* c-zirconia: GGA-PBE lattice parameter along the a axis 5.118 Å, mass per unit volume 6.104 g/cc, average nearest-neighbor distance ⟨d_NN⟩ 2.216 Å, shortest O nearest-neighbour distance 2.216 Å, longest O–neighbour distance in the first coordination sphere 2.216 Å [experiment: a = 5.101 Å (cubic, 298 K, in oxidized Zr(Cr0.4Fe0.6)2 powder, XRD Rietveld), density 5.89 g/cm³ (cubic, single crystal, synthetic gem cubic zirconia)]